Calculations on Cs2Cd2SnTe4 (C2/m) (-3% uniaxial strain along [100], other dimensions held) with DFT (r2SCAN) yield a nearest-neighbor distance averaged over all atoms of 3.095 Å, a smallest first-neighbour distance of tellurium of 2.763 Å and a distance from Te to its farthest first-shell neighbor of 3.258 Å.

Calculations on Li₆NBr₃ (No. 164) (in the Li₆NCl₃ lattice) with hybrid DFT (HSE06) yield a nearest-neighbor distance averaged over all atoms of 2.244 Å and an average nearest-neighbor distance at the 6-coordinate Br site of 2.551 Å.

With DFT (r2SCAN), we obtain for TiScBa₂O₆ (No. 225) (in the Ba₂ScSnO₆ lattice) a nearest-neighbor distance averaged over all atoms of 2.209 Å and an average nearest-neighbor distance at the 6-coordinate Ti site of 2.005 Å.

Calculations on PbPtYLi (No. 216) (in the LiYPtSn lattice) with DFT (r2SCAN) yield a nearest-neighbor distance averaged over all atoms of 2.903 Å and an average nearest-neighbor distance at the 8-coordinate Pb site of 2.903 Å.

Calculations on Pt₃YP (No. 99) (under biaxial strain of -3% in the (001) plane, other dimensions fixed) with DFT (r2SCAN) yield a nearest-neighbor distance averaged over all atoms of 2.394 Å, a smallest first-neighbour distance of platinum of 2.210 Å and a distance from Pt to its farthest first-shell neighbor of 2.334 Å.

Calculations on InZnMg (No. 216) (in the MgAuIn lattice) with DFT (r2SCAN) yield a nearest-neighbor distance averaged over all atoms of 2.794 Å and an average nearest-neighbor distance at the 8-coordinate Zn site of 2.794 Å.

Calculations on MoNb₂TaP₄ (No. 156) (in the TaW₂MoP₄ lattice) with DFT (r2SCAN) yield a nearest-neighbor distance averaged over all atoms of 2.467 Å and an average nearest-neighbor distance at the 6-coordinate Nb site of 2.490 Å.

Calculations on Ag4TiS4 (I-42m) (on the lattice of Ag4TiSe4) with DFT (PBEsol) yield a nearest-neighbor distance averaged over all atoms of 2.434 Å and an average nearest-neighbor distance at the 5-coordinate S site of 2.553 Å.

With DFT (r2SCAN), we obtain for Zn4Si (I-42m) (on the lattice of Au4Si) a nearest-neighbor distance averaged over all atoms of 2.535 Å and an average nearest-neighbor distance at the 2-coordinate Zn site of 2.539 Å.

Calculations on SnPbSeTe (No. 38) (under biaxial strain of +2% in the (010) plane, other dimensions fixed) with r²SCAN+rVV10 yield a nearest-neighbor distance averaged over all atoms of 2.868 Å, a smallest first-neighbour distance of selenium of 2.685 Å and a distance from Se to its farthest first-shell neighbor of 2.685 Å.

With hybrid DFT (HSE06), we obtain for PdRb₂F₃Cl (No. 38) (under +4.5% shear between [001] and [010]) a nearest-neighbor distance averaged over all atoms of 2.281 Å, a smallest first-neighbour distance of rubidium of 2.866 Å and a distance from Rb to its farthest first-shell neighbor of 3.022 Å.

With DFT (r2SCAN), we obtain for BiSn₆Au₃Sb₂ (No. 12) (uniaxial ε_[001] = +1.5%, ε_⊥ = 0) a nearest-neighbor distance averaged over all atoms of 2.897 Å, a smallest first-neighbour distance of tin of 2.830 Å and a distance from Sn to its farthest first-shell neighbor of 3.167 Å.

With DFT (PBEsol), we obtain for KBiO2 (C2/c) (remark: doubtful) a nearest-neighbor distance averaged over all atoms of 2.248 Å.

Calculations on Cu₃AsS₄ (No. 31) (under biaxial strain of +1% in the (100) plane, other dimensions fixed) with DFT (r2SCAN) yield a nearest-neighbor distance averaged over all atoms of 2.269 Å, a smallest first-neighbour distance of sulfur of 2.249 Å and a distance from S to its farthest first-shell neighbor of 2.317 Å.

Calculations on HZnOF (No. 62) (under +1.5% shear between [100] and [010]) with hybrid DFT (HSE06) yield a nearest-neighbor distance averaged over all atoms of 1.460 Å, a smallest first-neighbour distance of fluorine of 1.883 Å and a distance from F to its farthest first-shell neighbor of 1.883 Å.

With DFT (PBEsol), we obtain for GaInSe₂ (No. 15) (in the InGaS₂ lattice) a nearest-neighbor distance averaged over all atoms of 2.561 Å and an average nearest-neighbor distance at the 2-coordinate Se site of 2.418 Å.

With DFT (r2SCAN), we obtain for Ba4Se3Te (Pmmm) (on the lattice of Pb4Se3Te) a nearest-neighbor distance averaged over all atoms of 3.101 Å and an average nearest-neighbor distance at the 6-coordinate Ba site of 3.137 Å.

With DFT (r2SCAN), we obtain for ZnAu₂CaSr (No. 44) (uniaxial ε_[001] = +2%, ε_⊥ = 0) a nearest-neighbor distance averaged over all atoms of 2.891 Å, a smallest first-neighbour distance of strontium of 3.208 Å and a distance from Sr to its farthest first-shell neighbor of 3.944 Å.

Calculations on CuLuO₂ (No. 194) (in the YCuO₂ lattice) with DFT (PBEsol) yield a nearest-neighbor distance averaged over all atoms of 1.931 Å and an average nearest-neighbor distance at the 6-coordinate Lu site of 2.261 Å.

Calculations on Co₆MoTi (No. 123) (in the TiMoRu₆ lattice) with DFT (PBEsol) (remark: doubtful) yield a nearest-neighbor distance averaged over all atoms of 2.641 Å and an average nearest-neighbor distance at the 12-coordinate Co site of 2.694 Å.

With DFT (r2SCAN), we obtain for Ti2C (P-31m) (on the lattice of W2C) a nearest-neighbor distance averaged over all atoms of 2.098 Å and an average nearest-neighbor distance at the 3-coordinate Ti site of 2.104 Å.

With DFT (r2SCAN), we obtain for Cu₂ZrSc₃ (No. 123) (under biaxial strain of +2.4% in the (001) plane, other dimensions fixed) a nearest-neighbor distance averaged over all atoms of 2.916 Å, a smallest first-neighbour distance of copper of 2.842 Å and a distance from Cu to its farthest first-shell neighbor of 2.852 Å.

Calculations on InKSTe (No. 9) (in the AgInSTe lattice) with hybrid DFT (HSE06) yield a nearest-neighbor distance averaged over all atoms of 2.647 Å and an average nearest-neighbor distance at the 4-coordinate K site of 3.202 Å.

Calculations on Rb3WO3F3 (R3) (+4.5% shear strain between [1-100] and [11-20]) with DFT (r2SCAN) yield a nearest-neighbor distance averaged over all atoms of 2.168 Å, a smallest first-neighbour distance of fluorine of 2.081 Å and a distance from F to its farthest first-shell neighbor of 2.100 Å.

With DFT (r2SCAN), we obtain for Cs3At2IBr3Cl3 (Cm) (on the lattice of Fr3At2IBr3Cl3) a nearest-neighbor distance averaged over all atoms of 2.930 Å and an average nearest-neighbor distance at the 14-coordinate Cs site of 4.070 Å.

Calculations on Ba2AgAuO4 (C2/m) (+3.38% shear strain between [100] and [001]) with hybrid DFT (HSE06) yield a nearest-neighbor distance averaged over all atoms of 2.172 Å, a smallest first-neighbour distance of barium of 2.671 Å and a distance from Ba to its farthest first-shell neighbor of 2.755 Å.

With DFT (r2SCAN), we obtain for Pb₃CdSe₂STe (No. 8) (in the CdHg₃Se₂STe lattice) a nearest-neighbor distance averaged over all atoms of 2.732 Å and an average nearest-neighbor distance at the 4-coordinate Pb site of 2.974 Å.

Calculations on AuAsO₄ (No. 15) (in the AuPO₄ lattice) with DFT (r2SCAN) yield a nearest-neighbor distance averaged over all atoms of 1.744 Å.

Calculations on MgTlP (P4/nmm) with DFT (r2SCAN) (remark: doubtful) yield a nearest-neighbor distance averaged over all atoms of 2.818 Å, a length of lattice vector a of 4.453 Å and a cell length c of 7.265 Å.

With DFT (r2SCAN), we obtain for InHfTe₂ (No. 166) (in the HfInSe₂ lattice) a nearest-neighbor distance averaged over all atoms of 2.820 Å and an average nearest-neighbor distance at the 3-coordinate Te site of 2.789 Å.

Calculations on Zn₃CdO₄ (No. 215) (in the MgZn₃O₄ lattice) with DFT (r2SCAN) yield a nearest-neighbor distance averaged over all atoms of 1.952 Å and an average nearest-neighbor distance at the 4-coordinate Cd site of 2.115 Å.

With DFT (r2SCAN), we obtain for SnGe (No. 8) (in the AlGe lattice) a nearest-neighbor distance averaged over all atoms of 2.684 Å and a mean distance between the Sn site and its first-shell neighbors of 2.879 Å.